Task: estimate the r²SCAN+rVV10 result for the etch step Br2(g) → Br (on 1 O) + Br (on 1 W) (Br2 breaking its Br-Br bond) on bare (001) surface of monoclinic WO₃ (1.08 nm^2 surface supercell).
Answer: ΔE_ZPE for the barrier measured from the adsorbed state -0.01 eV, zero-point contribution to the energy of the transition state above the separated reactants 0.01 eV, zero-point energy change upon adsorption prior to reaction 0.02 eV and ZPE correction to the reaction energy (separated reactants → product) 0.03 eV

Task: estimate the HSE06 (relaxed in HSE06) result for interstitial F in amorphous InGaZnO4 of low density (5.53 g/cm³) (at a site where it rests at charge -1 as a fluoride ion, with F bonded to Ga at 2.03 Å, Zn at 2.27 Å, In at 2.58 Å, Fermi level at the conduction band minimum, against ½F2) (remark: a learned potential made the glass; not checked against measurements; one site in one model; includes a lasting rearrangement of the glass).
Answer: formation energy of the defect in the -1 charge state -3.02 eV

Q: What does DD-PBE0 on HSE06 geometries give for the hafnium-hydrogen pair (Hf(Y)–Hᵢ) in cubic Y₂O₃ (charge -1, spin 1/2, on the Y site with 6 O at a mean 2.28 Å, about C1 symmetry, nucleus: Y with 6 O at 2.27 to 2.36 Å, 3.81 Å from the atom with the most spin)?
A: The net spin within the atom's Voronoi cell is 0.129 electrons.

Task: estimate the ωB97X-D3(BJ) result for the TiBr₄ + Ga(CH₃)₃ → Ti(CH₃)Br₃ + Ga(CH₃)₂Br ligand-exchange transition state in the gas phase (step 2 of 2 along the singlet reaction coordinate).
Answer: magnitude of the imaginary vibrational frequency 29 cm^-1 and Hirshfeld fragment charge (first reactant) -0.19 e

Q: What does rev-vdW-DF2 give for the reaction CH3CH(CH3)OH* → CH3CH(CH3)O* + H* on Ru(0001) precovered with 2.9 tmm per nm² (1.02 nm² cell, tmm: trimethylenemethane) (remark: this method missed its lab check on clean surfaces' barriers)?
A: The forward activation barrier from the adsorbed reactant is 0.94 eV and the ETS relative to the gas-phase reactant is 0.60 eV.

Task: estimate the r²SCAN result for gold at the coincidence-lattice interface of copper (111) with the tantalum-terminated (0001) face of WC-type TaN (most stable interstitial site that displaces no host atom, one solute atom per 0.66 nm², matched at 4:3 surface cells, rotated by 30°, TaN strained by -0.6% and -0.6%) (remark: not checked against measurements; an idealized interface, with no sites tried inside the TaN).
Answer: impurity segregation energy with respect to the substitutional position in bulk Cu (negative = attractive) 1.30 eV

Q: What does r²SCAN + harmonic transition-state theory give for an O vacancy near the interface of SiO2 on the polar faces of Al0.25Ga0.75N (5.9 Å into the amorphous SiO2 from interface 1, the metal face, (0001), of Al0.25Ga0.75N against SiO2, total charge 0, reaction: among the atoms of Si-Si + H2, a step that breaks H-H and forms Si-H and Si-H) (remark: one path at one site in one model; a more direct path may be much lower; may include a change elsewhere in the stack; only H's modes are counted; no tunnelling; not checked against measurements)?
A: The KIE (kH/kD) of the reverse reaction at 125 °C is 2.6 and the KIE (kH/kD) of the reverse reaction at 400 °C is 1.9.

Task: estimate the transition-state theory on r²SCAN+rVV10 result for the etch step (*Si)SiCl3 + Br(g) → *Si• + SiBrCl3(g) (Br• breaking the last Si-Si back bond; once the site has reacted with 2 Cl2) on Si(100)-(2×1), with one Cl on each dimer atom (1.18 nm² cell) (remark: this method missed its lab check on barriers; a lower path may exist; includes the strain of a crowded layer; semilocal DFT tends to lower or remove radicals' barriers).
Answer: lg(k/s⁻¹) at 25 °C, reactant already adsorbed 3.2, lg(k/s⁻¹) at 250 °C, reactant already adsorbed 7.3 and lg(k/s⁻¹) at 600 °C, reactant already adsorbed 9.4

Q: What does BEEF-vdW on rev-vdW-DF2 geometries give for an ordered monolayer of the sulfonic acid C4H10O3S (R-SO3H → RSO3* + H*, R = butyl, H* on a surface anion) on clean MgO(100) surface (packing density 4.55 molecules/nm², 2 per supercell) (remark: this kind of calculation missed its lab check; such changes were mostly too negative)?
A: The coating-induced vacuum level shift without band bending is 1.46 eV.

Task: estimate the r²SCAN result for ZrO₂ (polar orthorhombic, No. 29) doped with Ca and W on 3.12% and 3.12% of the cation sites respectively (fully relaxed, one Zr₃₀CaWO₆₄ special quasirandom structure (SQS), single-domain, x_1 along the long axis and x_3 along P, with P referenced to fluorite) (remark: not checked against measurements).
Answer: piezoelectric charge constant d33 -2.2 pm/V, piezoelectric charge constant d31 -6.8 pm/V, piezoelectric charge constant d32 -2.8 pm/V, piezoelectric charge constant d15 -5.0 pm/V, piezoelectric charge constant d24 8.8 pm/V and d33,f with in-plane substrate clamping, along c -4.69 pm/V

Task: estimate the rev-vdW-DF2 result for (CH3)3CNH2 adsorbed on Rh(111) precovered with 1.9 acac per nm² (1.57 nm² cell, acac: acetylacetonate) (remark: this method missed its lab check on clean surfaces; the clean surface's cell may differ in width).
Answer: weakening of adsorption relative to the clean surface (positive if weaker) 0.05 eV

Q: What does ωB97M-V//r²SCAN+rVV10 give for the reaction O-Sb(NMe2)2* + H2O + H2O → O-Sb(NMe2)(OH)* + HNMe2 + H2O (co-reactant's ligand exchange; following O-H* + Sb(NMe2)3 → O-Sb(NMe2)2* + HNMe2; the grafted Sb is bonded to one O of the surface) on OH-terminated α-cristobalite SiO₂(101), 4.9 single SiOH/nm² (periodic surface cell, 1.63 nm²) (remark: r2SCAN+rVV10 missed its lab check on barriers)?
A: The activation barrier relative to the adsorbed state is 0.60 eV, the apparent barrier referenced to separated reactants is -0.47 eV, the reverse activation energy from the adsorbed products is 0.56 eV and the overall barrier height, largest energy difference between any state and a later, higher one, counting desorption is 0.92 eV.

Task: estimate the HSE06 result for a C atom (bonded to 4 Si at 1.87 to 1.88 Å; 3.2 Å from the defect's centre; 3.8 Å into the 4H-SiC from the interface at the Si face (0001) of 4H-SiC) at a C vacancy (charge 0; 6.4 Å into the 4H-SiC from the interface at the Si face (0001) of 4H-SiC) in a stack of SiO₂ on 4H-SiC(0001) and (000-1) (remark: one small model of the interface).
Answer: q_C (IAO, ground state) -1.05 e

Q: What does HSE06-D3(BJ)//r²SCAN+rVV10 give for a neutral Si atom on C's site in clean diamond(001)-2×1 slab (periodic surface cell, 1.01 nm²) (remark: r2SCAN+rVV10 missed its lab check; includes a rearrangement of the surface; its electronic state is in doubt)?
A: The layer-9-to-top-layer segregation energy, negative values favour segregation is -3.03 eV and the layer-9-to-layer-3 segregation energy, beneath-dimer-row position, negative values favour segregation is -1.39 eV.

Q: What does r²SCAN on HSE06 geometries give for Nb on Hf's site next to Sn on Hf's site in monoclinic HfO2 [P21/c] (charge -2, spin 1/2, about C1 symmetry, nucleus: Hf with 7 O at 2.04 to 2.25 Å, 3.54 Å from the atom with the most spin) (remark: hardly checked against measurements for such a metal; the isotropic part lacks core polarization)?
A: The isotropic hyperfine coupling constant of ¹⁷⁷Hf is 5.74 MHz and the ¹⁷⁷Hf anisotropic hyperfine parameter b (A∥ = a + 2b) is 0.25 MHz.

Task: estimate the HISS result for H-decorated O vacancy near the interface of amorphous La₂O₃ on amorphous SiO₂ (0.3 Å from interface 1 on the amorphous SiO₂ side) (remark: one site in one model; includes a wider rearrangement of the stack; its depth differs with its charge; not checked against measurements).
Answer: binding energy with respect to atomic H (positive = exothermic binding) at EF = EC of amorphous La₂O₃ 3.13 eV

Task: estimate the HSE06-D3//r²SCAN+rVV10 result for CO₂ on the 2×1 Ge(100) surface, each dimer half OH- and half H-terminated, with the OH ends all on one side of the row (associative (non-dissociative) adsorption at 0.78 nm⁻²) (remark: not checked against measurements).
Answer: binding energy to the surface (negative if bound) -0.31 eV

Q: What does optB88-vdW//rev-vdW-DF2 give for TaI adsorbed on Si-terminated TaSi2(10-12) precovered with 15.7 Si per nm² (1.53 nm² cell) (remark: the same calculation in rev-vdW-DF2 missed its lab check on clean surfaces; the surface itself rearranges; the layer rearranges into a lower form than its reference; the layer is metastable)?
A: The formation energy relative to Ta(s), HI(g) and H₂(g) is -2.09 eV and the weakening of adsorption relative to the clean surface (positive if weaker) is -0.35 eV.

Q: What does harmonic transition-state theory on optB88-vdW//rev-vdW-DF2 give for the reaction TiCpCl3* → Ti(cyclo[CCHCHCHCH])Cl3* + H* on Si-terminated C54-TiSi2(111) precovered with 17.6 Ti per nm² (cell cross-section 1.36 nm^2) (remark: the same calculation in rev-vdW-DF2 missed its lab check on clean surfaces' barriers; only an estimate, as no saddle converged; may be too fast, as any rise to the separated fragments isn't counted; further bonds break past the saddle)?
A: The log10 of the reaction probability per gas-surface collision at 300 °C is 0.0.

Task: estimate the HISS result for C on O's site with added H near the interface of amorphous HfO2 on amorphous InGa3Zn2O8 (1.9 Å into the amorphous InGa3Zn2O8 from interface 1) (remark: one site in one model; includes a wider rearrangement of the stack; the passivant doesn't stay bonded at the defect; its depth differs with its charge; not checked against measurements).
Answer: binding energy with respect to atomic H (positive = exothermic binding) at EF = EC of amorphous InGa₃Zn₂O₈ 2.25 eV

Q: What does ωB97X-D3(BJ) give for the product adduct in the gas-phase ligand-exchange reaction of VOCl₃ with Al(C₂H₅)₃ to give VO(C₂H₅)Cl₂ and Al(C₂H₅)₂Cl (in the singlet electronic state)?
A: The V–Cl separation for the bond that undergoes scission in the reaction is 3.65 Å, the MBO of the V–Cl bond that breaks in the reaction is 0.06, the Al–C separation for the bond that undergoes scission in the reaction is 3.96 Å, the MBO of the Al–C bond that breaks in the reaction is 0.00, the r_V–C (bond formed during the reaction) is 1.96 Å and the MBO(V–C) for the bond formed during the reaction is 1.13.

Q: What does HSE06 give for a tungsten interstitial in Si₂CN₄ [#41] (remark: a lower state may be missing; this method missed its lab check on levels)?
A: The PL band width W(300 K) for electron capture by the +1 state is 0.74 eV.

Task: estimate the r²SCAN + one-dimensional multiphonon theory with HSE06 coupling result for the oxygen-hydrogen pair (O(N)–Hᵢ) in β-Si₃N₄ (N sublattice position coordinated by 3 Si atoms, mean separation 1.73 Å, total spin magnetization 0 μB (charge state +2), 1 μB (charge state +1)) (remark: one charge is never the lowest (negative U); the pair isn't bound at some charges; the carrier changes its orbital on the way; from an extrapolated curve; near or past the s-wave limit, so it only shows fast capture; such values missed their lab check badly, and real capture can be far faster).
Answer: σn (direct multiphonon, 300 K, q = +2) 6.5e-14 cm²

Task: estimate the harmonic transition-state theory on optB88-vdW//rev-vdW-DF2 result for the step Si₂H₆* + F* → SiH₃SiH₂* + HF* on Ir(211) with a preadsorbed F coverage of 12.8 nm⁻² (cell cross-section 1.09 nm^2) (remark: the same calculation in rev-vdW-DF2 missed its lab check on clean surfaces' barriers; the layer rearranges into a higher form than its reference, and a lower one may exist; an adsorbed state may be short-lived; an adsorbate has partly split; an earlier saddle may be higher).
Answer: log10(k_rev/s⁻¹) at 300 °C, per site at unit coverages 2.4